Calculated properties

We ran r2SCAN on In2PdBaSi in I4mm, tetragonal and found that its EFG tensor eigenvalue Vzz for Si is -1.16 ×10²¹ V/m² and its asymmetry parameter of the electric field gradient at Si is 0.00. When CaBeAsH in R-3m is calculated with r2SCAN, the EFG tensor eigenvalue Vzz for Be is 0.023 ×10²¹ V/m², the asymmetry parameter of the electric field gradient at Be is 0.00, the magnitude of the Be quadrupole coupling constant is 0.030 MHz, the highest nuclear quadrupole resonance frequency of beryllium is 0.015 MHz, the EFG tensor eigenvalue Vzz for As is -6.67 ×10²¹ V/m² and the asymmetry parameter of the electric field gradient at As is 0.00. We ran r2SCAN on AgGaO5S in C2/c, monoclinic and found that its EFG tensor eigenvalue Vzz for Ag is -8.34 ×10²¹ V/m², its asymmetry parameter of the electric field gradient at Ag is 0.50, its EFG tensor eigenvalue Vzz for Ga is -23.1 ×10²¹ V/m², its asymmetry parameter of the electric field gradient at Ga is 0.24, its magnitude of the Ga quadrupole coupling constant is 95.5 MHz and its highest nuclear quadrupole resonance frequency of gallium is 48.2 MHz. When K2NpCl6 in C2/m is calculated with r²SCAN+U, the EFG tensor eigenvalue Vzz for K is -0.78 ×10²¹ V/m², the asymmetry parameter of the electric field gradient at K is 0.36, the magnitude of the K quadrupole coupling constant is 1.14 MHz and the highest nuclear quadrupole resonance frequency of potassium is 0.583 MHz. When Al8Cr4Dy in I4/mmm, tetragonal is calculated with r2SCAN, the EFG tensor eigenvalue Vzz for Cr is -3.19 ×10²¹ V/m², the asymmetry parameter of the electric field gradient at Cr is 0.23, the magnitude of the Cr quadrupole coupling constant is 11.6 MHz and the highest nuclear quadrupole resonance frequency of chromium is 5.85 MHz. When In5Ge in Cmmm, orthorhombic is calculated with r2SCAN, the EFG tensor eigenvalue Vzz for Ge is 1.03 ×10²¹ V/m², the asymmetry parameter of the electric field gradient at Ge is 0.02, the magnitude of the Ge quadrupole coupling constant is 4.90 MHz and the highest nuclear quadrupole resonance frequency of germanium is 0.816 MHz. When Sn13Ru4La3 in Pm-3n, cubic is calculated with r2SCAN, the EFG tensor eigenvalue Vzz for La is 12.2 ×10²¹ V/m², the asymmetry parameter of the electric field gradient at La is 0.00, the magnitude of the La quadrupole coupling constant is 60.7 MHz, the highest nuclear quadrupole resonance frequency of lanthanum is 13.0 MHz, the EFG tensor eigenvalue Vzz for Ru is 2.59 ×10²¹ V/m² and the asymmetry parameter of the electric field gradient at Ru is 0.00. We ran r2SCAN on Zn3Au2Y in C2/m, monoclinic and found that its EFG tensor eigenvalue Vzz for Y is 1.92 ×10²¹ V/m² and its asymmetry parameter of the electric field gradient at Y is 0.77. We ran r2SCAN on Zr3Ru2Cu in P4/mmm and found that its EFG tensor eigenvalue Vzz for Ru is -0.14 ×10²¹ V/m², its asymmetry parameter of the electric field gradient at Ru is 0.00, its magnitude of the Ru quadrupole coupling constant is 1.56 MHz, its highest nuclear quadrupole resonance frequency of ruthenium is 0.469 MHz, its EFG tensor eigenvalue Vzz for Cu is 1.05 ×10²¹ V/m² and its asymmetry parameter of the electric field gradient at Cu is 0.00. We ran r2SCAN on PbCm2Si2S8 in Cc and found that its EFG tensor eigenvalue Vzz for Pb is 18.9 ×10²¹ V/m² and its asymmetry parameter of the electric field gradient at Pb is 0.45. We ran r²SCAN+U on MgMnTiP3O12 in Cc, monoclinic and found that its EFG tensor eigenvalue Vzz for Mg is -1.09 ×10²¹ V/m², its asymmetry parameter of the electric field gradient at Mg is 0.73, its magnitude of the Mg quadrupole coupling constant is 5.24 MHz, its highest nuclear quadrupole resonance frequency of magnesium is 1.45 MHz, its EFG tensor eigenvalue Vzz for Mn is -7.61 ×10²¹ V/m² and its asymmetry parameter of the electric field gradient at Mn is 0.46. When PdMg2F8 in C2/m, monoclinic is calculated with r2SCAN, the EFG tensor eigenvalue Vzz for Mg is -0.85 ×10²¹ V/m², the asymmetry parameter of the electric field gradient at Mg is 0.03, the magnitude of the Mg quadrupole coupling constant is 4.07 MHz and the highest nuclear quadrupole resonance frequency of magnesium is 1.22 MHz.